Calculated properties

Nb(CH3O)5(g) + 2/3 Si3H8(g) → NbSi2(s) + 5 CO(g) + 61/6 H2(g) / CCSD(T) with measured sublimation enthalpies and rev-vdW-DF2's formation energy of the solid / reaction enthalpy at 298 K: 5.19 eV
ZnInGaO4 (R3m), As on Ga's site, ordered model, charge +2 / PBEsol (remark: its small supercell probably lowers the symmetry) / smallest eigenvalue of the on-site force-constant matrix of As: 28.5 eV/Å² / on-site force constant of As along the intermediate principal axis: 38.4 eV/Å² / maximum principal value of the onsite force-constant tensor Φ_ii of the arsenic atom: 38.5 eV/Å²
free pair of neutral potassium and lanthanum atoms, state: lowest found, energy reference: free atoms / scalar-relativistic CCSD(T) (remark: not checked against measurements; less sure, as one determinant describes the pair poorly) / energy relative to the separated atoms at R = 0.4 Å: 3343.4 eV
decomposition CH3N* → CH3* + N* over Si-terminated PtSi(011), indexed with b < a < c / optB88-vdW//rev-vdW-DF2 (remark: the same calculation in rev-vdW-DF2 missed its lab check; the surface itself rearranges) / energy barrier for the surface reaction from the adsorbed initial state: 2.39 eV
dissociation of adsorbed CH3CH2C into adsorbed CH3CHC and H on Ir(211) / harmonic transition-state theory on r2SCAN+rVV10//rev-vdW-DF2 (remark: the same calculation in rev-vdW-DF2 missed its lab check on barriers) / 200 °C forward rate constant, log10(k/s⁻¹): 9.7 / 300 °C forward rate constant, log10(k/s⁻¹): 10.2 / 400 °C forward rate constant, log10(k/s⁻¹): 10.6 / log10 of the reverse reaction rate per site in s⁻¹ at unit coverages and 300 °C: 6.0
Mo (Im-3m), (4 3 -1) face, unreconstructed (110) vicinal / PBEsol (remark: not checked against measurements) / E_vac − E_F: 4.4 eV
Ta2N (P-3m1), randomly placed O atoms on N sites, 3.0 per 100 lattice sites, or 9% of the N sites / PBEsol / typical O–O nearest-neighbor distance: 4.53 Å / typical nearest-neighbor distance from O to N: 3.04 Å / typical nearest-neighbor distance from O to Ta: 2.19 Å / typical N–N nearest-neighbor distance: 3.06 Å / typical nearest-neighbor distance from N to Ta: 2.15 Å / typical Ta–Ta nearest-neighbor distance: 2.94 Å
clean Cu2O(111), ordered monolayer of the carboxylic acid C9H18O2 (R-COOH → RCOO* + H*, R = octyl, H* on a surface anion), 3.23 × 10¹⁴ molecules/cm², 1 per cell / optB88-vdW on rev-vdW-DF2 geometries (remark: this kind of calculation missed its lab check; such changes were mostly too negative; a non-stoichiometric surface may be more stable; protons moved, so the layer isn't quite the equation's product; includes a rearrangement of the surface) / ΔWF upon coating (vacuum-level offset, band bending not included): -1.41 eV
bare (110) face of tungsten, bis(ethylcyclopentadienyl)ruthenium adsorbed on a full inhibitor layer of ethanol (bound by EtOH → C2H5O* + ½ H2; 6.7 per nm²), less one molecule per cell,, 1.48 nm² slab cell, gas phase at 10 Pa / transition-state theory on rev-vdW-DF2//r2SCAN+rVV10 (remark: not checked against measurements; the reference layer relaxed to a lower form; with estimated vibrations) / log10 of the equilibrium site occupancy (fraction of sites) by the intact molecule at 250 °C, neglecting reactions: -10.4
amorphous SiO2 with 4.1 OH per nm², reaction O-H* + HfCp(NMe2)3 → O-Hf(C5H5)(NMe2)2* + HNMe2 (HfCp(NMe2)3 = (cyclopentadienyl)tris(dimethylamido)hafnium), 1.45 nm² cell / r2SCAN+rVV10 (remark: one patch of a glass that a learned potential made; the slab has a lower form) / net Bader charge of the reacting O atom at the TS: -1.57 e / net Bader charge of the reacting H atom at the TS: 0.43 e / net Bader charge of the reacting Hf atom at the TS: 2.35 e / net Bader charge of the reacting N atom at the TS: -1.17 e
a shorted capacitor of polar (Pca21) ZrO2 (111) between Ru(0001) electrodes, 6 cation planes thick, hcp Ru strained to fit the film, abrupt single-domain model, polarization counted from cubic fluorite, at the interface that the polarization points away from / r2SCAN+rVV10 (remark: not checked against measurements) / areal density of contacts between oxygen in the film and ruthenium in the electrode: 10.9 per nm² / min. contact length (film O to electrode Ru): 1.98 Å / avg. contact length, film O to electrode Ru: 2.17 Å / areal density of contacts between zirconium in the film and ruthenium in the electrode: 32.8 per nm² / min. contact length (film Zr to electrode Ru): 2.96 Å / avg. contact length, film Zr to electrode Ru: 3.44 Å
sapphire (Al2O3), Y(Al)-H(i) pair, charge -1, C3 symmetry, atom: the defect's H, with 1 Al and 1 Y as neighbours / r2SCAN / valence angle ∠(Al–H–Y): 180 deg